[PBEsol] CdPbSSe (R3m), on the lattice of MgPbSSe (remark: doubtful): direction-averaged optical dielectric constant = 14.83, n_avg (long-wavelength limit, mean over directions) = 3.851